First-principles data

CaCuBi in P63/mmc by r2SCAN+rVV10 → ρ 7.10 g/cm^3, energy relative to competing phases 53 meV per atom, crystal binding energy relative to isolated atoms 3.54 eV atom⁻¹, total DOS at the Fermi energy 0.03 per eV per atom